With LAK, we obtain for WSTe [P-6m2, #187] (remark: doubtful: it includes the strain energy of another functional's geometry) a formation energy per atom of -0.28 eV/atom.
With PBE, we obtain for Ta2NbAl9 [Fmmm, #69] (uniaxial strain ε = +1.6% along [001]) a density of states N(E) averaged over approximately E_F ± 0.4 eV of 0.185 states/eV per atom, an energy relative to the unstrained structure of 3.495 meV atom⁻¹ and a longitudinal stress in uniaxial tension (+) or compression (−) of 4.372 GPa.
With PBE+D3(BJ), we obtain for ordered In0.25Ga0.75Se [Cm, #8] (uniaxial strain ε = +1.5% along [100]) a distance from indium to the furthest atom in its first coordination sphere of 2.633 Å and a strain averaged over the two transverse directions of -0.181 %.
Calculations on ordered Ge0.2Si0.8C [I-4m2, #119] (lattice fixed to that of SnSi4C5) with GFN1-xTB (tight binding) yield an average electron effective mass of 0.43 m_0.